{"formula": "Pt-Al compound Pt2Al", "sg": "Pnma, No. 62", "case": "+1% biaxial strain in the (100) plane", "xc": "PBEsol", "density of states within about 0.4 eV of the Fermi energy [states/eV per atom]": 0.375, "strain energy Es [meV/atom]": 3.153, "mean biaxial stress (tension positive) [GPa]": 3.542}
{"formula": "Fe14CoNi", "sg": "I4/mmm", "case": "+1% biaxial strain in the (001) plane", "xc": "PBEsol", "density of states within about 0.4 eV of the Fermi energy [states/eV per atom]": 0.927, "spin polarization near the Fermi level [%]": 4.52, "maximum local spin moment [Bohr magnetons]": 2.438, "strain energy Es [meV/atom]": 1.532, "mean biaxial stress (tension positive) [GPa]": 2.605}
{"formula": "WPt6Ti5", "sg": "Cmmm", "xc": "HSE06", "density of states within about 0.4 eV of the Fermi energy [states/eV per atom]": 0.607}
{"formula": "güggenite (MgCu2O3)", "case": "+4.5% shear strain between [100] and [001]", "xc": "SCAN", "density of states within about 0.4 eV of the Fermi energy [states/eV per atom]": 0.348}
{"formula": "Gd-Sn compound GdSn3", "sg": "P4/mmm, No. 123", "xc": "r2SCAN", "density of states within about 0.4 eV of the Fermi energy [states/eV per atom]": 0.499, "maximum local spin moment [Bohr magnetons]": 7.188}
{"formula": "Sn7Se6Te", "sg": "C2/m", "case": "on the lattice of Ge7Se6Te", "xc": "LDA", "density of states within about 0.4 eV of the Fermi energy [states/eV per atom]": 0.137}
{"formula": "Nb3SnTe6", "sg": "P6322", "xc": "PBEsol", "density of states within about 0.4 eV of the Fermi energy [states/eV per atom]": 0.505}
{"formula": "Sn4Zn2Se5Te", "sg": "P3m1, No. 156", "case": "on the lattice of Hg4Zn2Se5Te", "xc": "LDA", "density of states within about 0.4 eV of the Fermi energy [states/eV per atom]": 0.243}
{"formula": "Sn3Cu2AgS8", "sg": "R-3m", "xc": "LDA", "density of states within about 0.4 eV of the Fermi energy [states/eV per atom]": 0.331}
{"formula": "Ga6N2P3Sb", "sg": "Pm, No. 6", "xc": "HSE06", "density of states within about 0.4 eV of the Fermi energy [states/eV per atom]": 0.059}
{"formula": "Sc-Cu-Au-Al compound Sc6CuAuAl4", "sg": "I4/mmm, No. 139", "xc": "r2SCAN", "density of states within about 0.4 eV of the Fermi energy [states/eV per atom]": 0.625, "arithmetic mean of the Voigt and Reuss shear moduli [GPa]": 43.17, "modulus of elasticity (Hill average) [GPa]": 111.3, "elastic stiffness c11 [GPa]": 173.8, "elastic stiffness c12 [GPa]": 20.16, "elastic stiffness c13 [GPa]": 75.86}
{"formula": "Cu2NCl", "sg": "P-6m2, No. 187", "xc": "r²SCAN+rVV10", "density of states within about 0.4 eV of the Fermi energy [states/eV per atom]": 0.855, "spin polarization near the Fermi level [%]": -6.74, "maximum local spin moment [Bohr magnetons]": 0.142}
{"formula": "PtSn2Nb2S10 (platinum tin niobium sulfide)", "sg": "P-3m1, No. 164", "case": "at 4 GPa", "xc": "LDA", "density of states within about 0.4 eV of the Fermi energy [states/eV per atom]": 0.275}
{"formula": "C10H8Cl2AgI2N2", "sg": "P-1, No. 2", "case": "-3.6% biaxial strain in the (001) plane", "xc": "rVV10", "density of states within about 0.4 eV of the Fermi energy [states/eV per atom]": 0.122, "strain energy Es [meV/atom]": 3.513, "mean biaxial stress (tension positive) [GPa]": -1.280}
{"formula": "SrPdIn3Ga", "sg": "Cm", "case": "-1.5% uniaxial strain along [010], other dimensions held", "xc": "HSE06", "density of states within about 0.4 eV of the Fermi energy [states/eV per atom]": 0.328, "strain energy Es [meV/atom]": 1.818, "σ (uniaxial, tension positive) [GPa]": -1.636}
{"formula": "La2Cu2O5 (lanthanum copper oxide)", "sg": "Pbam, No. 55", "case": "-0.8% biaxial strain in the (100) plane", "xc": "r²SCAN+SOC", "density of states within about 0.4 eV of the Fermi energy [states/eV per atom]": 0.239}
{"formula": "Pu-In-Ga compound Pu2InGa", "sg": "P4/mmm, No. 123", "xc": "PBEsol", "density of states within about 0.4 eV of the Fermi energy [states/eV per atom]": 2.054, "arithmetic mean of the Voigt and Reuss shear moduli [GPa]": 38.55, "modulus of elasticity (Hill average) [GPa]": 97.18, "elastic stiffness c11 [GPa]": 98.85, "elastic stiffness c12 [GPa]": 33.24, "elastic stiffness c13 [GPa]": 57.67}
{"formula": "U-Sn compound USn3", "sg": "P4/mmm, No. 123", "case": "+4.5% biaxial strain in the (110) plane, other dimensions held", "xc": "r2SCAN", "density of states within about 0.4 eV of the Fermi energy [states/eV per atom]": 0.685, "maximum local spin moment [Bohr magnetons]": 2.553}
{"formula": "Ba3Sr3Ir3Al2Ga", "sg": "Cm, No. 8", "xc": "HSE06", "density of states within about 0.4 eV of the Fermi energy [states/eV per atom]": 0.655}
{"formula": "CsTlRuBr6 (cesium thallium ruthenium bromide)", "sg": "P4/nmm, No. 129", "xc": "PBEsol", "density of states within about 0.4 eV of the Fermi energy [states/eV per atom]": 0.473, "spin polarization near the Fermi level [%]": -69.74, "maximum local spin moment [Bohr magnetons]": 1.328, "total-energy difference E − E(ordered F-43m) [meV/atom]": -8.118}
{"formula": "Mn-Fe-Pt-Pd compound MnFe8Pt2Pd", "sg": "Amm2, No. 38", "case": "+4.5% shear strain between [001] and [010]", "xc": "r2SCAN", "remark": "not the ground state; doubtful: the cells may differ in a second way, such as a distortion that only some of them made, so their differences needn't come from the stated change", "density of states within about 0.4 eV of the Fermi energy [states/eV per atom]": 0.642}
{"formula": "Na2AgAuTe2 (sodium silver gold telluride)", "sg": "P-6m2, No. 187", "xc": "PBEsol", "density of states within about 0.4 eV of the Fermi energy [states/eV per atom]": 0.039}
{"formula": "Ta2W2S7Te", "sg": "P3m1", "xc": "LDA", "density of states within about 0.4 eV of the Fermi energy [states/eV per atom]": 0.360}
{"formula": "Pd-Au-Mg compound Pd2AuMg", "sg": "P4_2/mmc, No. 131", "xc": "PBEsol", "density of states within about 0.4 eV of the Fermi energy [states/eV per atom]": 0.301}